compound & system & method & remark & result \\
\hline
amorphous SiO2 with 4.1 OH per nm² & reaction Mo(MeCp)(CO)2(NO) → Mo(MeCp)(CO)(NO)* + CO (Mo(MeCp)(CO)2(NO) = dicarbonyl(methylcyclopentadienyl)(nitrosyl)molybdenum) at a full inhibitor layer of (dimethylamino)trimethylsilane (bound by SiMe3(NMe2) + H* → SiC3H9* + C2H7N; 2.8 per nm²), less one molecule per cell,, 1.45 nm² cell, gas at 10 Pa & transition-state theory on r²SCAN+rVV10 & not checked against measurements; an unconfirmed saddle; one patch of a glass that a learned potential made; the slab has a lower form; with estimated vibrations & log10(r$_{net}$ / s⁻¹) per site at 150 °C, competing reactions neglected -15.1; log10(r$_{net}$ / s⁻¹) per site at 250 °C, competing reactions neglected -12.6; log10(r$_{net}$ / s⁻¹) per site at 350 °C, competing reactions neglected -10.9 \\
a-Si$_{3}$N$_{4}$ with 4.3 NH$_{2}$/nm² and 4.3 NH/nm² & reaction [C6H5O]* + MoCl5 → Cl* + [C6H5O]MoCl4 at a full inhibitor layer of phenol (bound by phenol → C6H5O* + H*; 1.7 per nm²), 1.16 nm² cell & r²SCAN+rVV10 & not checked against measurements; from a constrained structure, not a true saddle; its edge-sharing tetrahedra may be unusually reactive; one patch of a glass that a learned potential made; the slab has a lower form & transition-state level, with the zero of energy at the separated reactants 0.43 eV; activation barrier from the adsorbed state 2.01 eV \\
hydroxylated (0001) face of hexagonal La$_{2}$O$_{3}$ at an areal OH density of 10.0 nm⁻² & MoO2Cl2 adsorbed on a full inhibitor layer of butanethiol (bound by BuSH + OH* → C4H9S* + H2O; 5.8 per nm²), 1.20 nm² cell, gas at 10 Pa & transition-state theory on r²SCAN+rVV10 & not checked against measurements; the slab has a lower form; the surface has many forms, and lower ones may exist; with estimated vibrations & log10(equilibrium coverage) of the molecularly adsorbed species at 400 °C, as a fraction of sites and with reactions neglected -11.0 \\
clean W(110) & reaction [C6H6N]* + Ta(NMe2)5 → NMe2* + [C6H6N]Ta(NMe2)4* (Ta(NMe2)5 = pentakis(dimethylamido)tantalum) at a full inhibitor layer of aniline (bound by aniline → C6H6N* + ½ H2; 2.7 per nm²), less one molecule per cell,, 1.48 nm² cell & r²SCAN+rVV10 & not checked against measurements & energy change of reaction from isolated reactants to adsorbed products -0.86 eV \\
clean (100)-oriented TiN surface & reaction Si2Cl6 → Si(SiCl3)Cl2* + Cl* at a full inhibitor layer of aniline (bound by aniline → C6H6N* + ½ H2; 4.5 per nm²), less one molecule per cell,, 1.78 nm² cell & rev-vdW-DF2//r²SCAN+rVV10 & not checked against measurements & energy change of reaction from isolated reactants to adsorbed products -1.18 eV \\
clean Mo(110) & reaction Ru(cymene)(chd) → Ru(chd)* + cymene* (Ru(cymene)(chd) = (1,3-cyclohexadiene)(p-cymene)ruthenium), 1.12 nm² cell & rev-vdW-DF2//r²SCAN+rVV10 & r2SCAN+rVV10 missed its lab check on barriers; a higher saddle may lie on the way; crowded by its periodic images & transition-state level, with the zero of energy at the separated reactants -2.39 eV \\
hydroxylated m-ZrO$_{2}$(-111) surface (4.5 bridging OH/nm²) & tetrakis(dimethylamido)zirconium adsorbed on a full inhibitor layer of aniline (bound by aniline + OH* → C6H6N* + H2O; 2.3 per nm²), less one molecule per cell,, 1.33 nm² cell & transition-state theory on ωB97M-V//r²SCAN+rVV10 & not checked against measurements; with estimated vibrations & Arrhenius E$_{des}$ for intact molecular desorption at 250 °C 2.37 eV; log10 of the rate coefficient for molecular desorption in s⁻¹ at 150 °C -3.0; log10 of the rate coefficient for molecular desorption in s⁻¹ at 250 °C 2.4; log10 of the rate coefficient for molecular desorption in s⁻¹ at 350 °C 6.1 \\
amorphous Al$_{2}$O$_{3}$ surface bearing 7.2 OH groups per nm² & reaction O-H* + WOCl4 → O-WOCl3* + HCl at a full inhibitor layer of (dimethylamino)trimethylsilane (bound by SiMe3(NMe2) + H* → SiC3H9* + C2H7N; 2.7 per nm²), 1.11 nm² cell & r²SCAN+rVV10 & not checked against measurements; one patch of a glass that a learned potential made; the slab has a lower form & transition-state level, with the zero of energy at the separated reactants 0.63 eV; activation barrier from the adsorbed state 1.33 eV; change in transition-state energy due to the inhibitor (inhibited − uninhibited, most favorable site on each) 2.01 eV; energy change of reaction from isolated reactants to adsorbed products 0.36 eV; overall energy change of reaction from isolated reactants to isolated products 0.37 eV \\